First-principles data

Calculations on monoclinic As1 N5 P2 in Cm, monoclinic with SevenNet-0 (machine-learned potential) yield a formation energy of 0.03 eV/atom. Calculations on rhombohedral ordered Na₀.₅Li₀.₅TaO₃ in R3, rhombohedral with PBE yield a formation energy of -2.68 eV/atom. With PET-OMat-S (machine-learned potential), we obtain for InZnSiN3 in Cc a formation energy of -0.51 eV/atom. With r2SCAN, we obtain for orthorhombic ordered In₀.₄Ga₀.₆P₀.₄Sb₀.₆ in Imm2, orthorhombic a formation energy of -0.28 eV/atom. Calculations on monoclinic ordered Hg₀.₂₅Zn₀.₇₅S in Cm, monoclinic with PET-OMat-S (machine-learned potential) yield a formation energy of -0.62 eV/atom. With optB88-vdW, we obtain for trigonal Co1 Cu2 Pt3 in P3m1, trigonal (remark: doubtful: it includes the strain energy of another functional's geometry) a formation energy of -0.02 eV/atom. Calculations on hexagonal Mo1 Se1 Te1 in P6₃mc, hexagonal with MS2 (remark: doubtful: it includes the strain energy of another functional's geometry) yield a formation energy of -0.48 eV/atom. Calculations on monoclinic Al2 In1 N3 in Cm, monoclinic with PET-OMAD-S (machine-learned potential) yield a formation energy of -0.96 eV/atom. With PBE+D3(BJ), we obtain for monoclinic ordered InP₀.₆As₀.₄ in Cm, monoclinic a formation energy of -0.19 eV/atom. With PBEsol, we obtain for orthorhombic Al1 Ti1 W1 in Fmm2, orthorhombic a formation energy of -0.16 eV/atom. Calculations on a 2D sheet of monoclinic ordered Hf₀.₅Zr₀.₅Se₃ in Pm, monoclinic (1 monolayer) with PBE+D3(BJ) yield a formation energy of -0.99 eV/atom. With PBE+D3(BJ), we obtain for monoclinic ordered W₀.₇₅Mo₀.₂₅Se₂ in Pm, monoclinic a formation energy of -0.48 eV/atom. Calculations on orthorhombic ordered Zr₀.₅Ti₁.₅S₃O in Amm2, orthorhombic with r2SCAN+rVV10 (remark: doubtful: it includes the strain energy of another functional's geometry) yield a formation energy of -1.90 eV/atom. With AM05, we obtain for rhombohedral ordered GaAl₀.₅In₀.₅O₃ in R3, rhombohedral (remark: doubtful: it includes the strain energy of another functional's geometry) a formation energy of -2.05 eV/atom. With LDA, we obtain for monoclinic ordered TiSi₀.₅Ge₀.₅ in C2/m, monoclinic (remark: doubtful: it includes the strain energy of another functional's geometry) a formation energy of -0.59 eV/atom. Calculations on CoNi2Sn2S2 in C2/m with PBEsol yield a formation energy of -0.45 eV/atom. Calculations on trigonal ordered Zn₀.₅Hg₀.₅S₀.₅Te₀.₃₇₅Se₀.₁₂₅ in P3m1, trigonal with r2SCAN (remark: doubtful: it includes the strain energy of another functional's geometry) yield a formation energy of -0.44 eV/atom. Calculations on monoclinic ordered Hg₀.₂₅Zn₀.₇₅Te₀.₇₅Se₀.₂₅ in Cm, monoclinic with PBEsol yield a formation energy of -0.36 eV/atom. With rev-vdW-DF2, we obtain for a 2D sheet of monoclinic As2 Br2 Sc1 V1 in Pm, monoclinic (1 monolayer) (remark: doubtful: it includes the strain energy of another functional's geometry) a formation energy of -0.77 eV/atom. With PBE, we obtain for orthorhombic ordered Ba₀.₅Ca₀.₅AlGa₃ in C222, orthorhombic a formation energy of -0.35 eV/atom. When In2 Te3 (F-43m) is measured, the formation enthalpy is -191.7 kJ/mol, or -0.3974 eV/atom. Calculations on rhombohedral In2 Te3 in R3̄m, rhombohedral with PBE+D3(BJ) yield a formation energy of -0.25 eV/atom. With MACE-MPA-0 (machine-learned potential), we obtain for PdAuSn2 in P-3m1 a formation energy of -0.36 eV/atom. Calculations on monoclinic N4 Si2 Sn1 in P2₁/m, monoclinic with PET-OMAD-S (machine-learned potential) yield a formation energy of -0.70 eV/atom. Calculations on a sheet of β-InSe in P63/mmc (1 layer) with r2SCAN+D3(BJ)-ATM yield a formation energy of -0.62 eV/atom.